Q: What does r²SCAN+D3(BJ)-ATM give for hexagonal AlB2 (aluminium diboride) [P6/mmm]?
A: The average volume per atom is 8 Å³/atom.